{"compound": "PtCu3", "space_group": "Pm-3m", "system": "(111) surface, 8.5 Å film", "method": "r2SCAN", "remark": "doubtful", "near-Fermi-level density of states (DOS, window half-width ≈ 0.2 eV) [states/eV per atom]": 0.340}
{"compound": "Sn2GaIn6", "space_group": "C2/m, No. 12", "method": "PBEsol", "remark": "doubtful", "near-Fermi-level density of states (DOS, window half-width ≈ 0.2 eV) [states/eV per atom]": 0.412}